First-principles data

1. near-interfacial O_i defect in an a-HfO₂/a-In₂O₃ stack, inside the amorphous HfO₂ film, 3.0 Å off interface 2, 0 state bonded to 3 hafnium and 1 oxygen, -2 state bonded to 3 hafnium: TASK (remark: one site in one model; a metastable level in HSE06; the same calculation in HSE06 missed its lab check) transition level above valence band of amorphous In2O3 (0/-1) 1.32 eV, transition level above valence band of amorphous In2O3 (-1/-2) 0.91 eV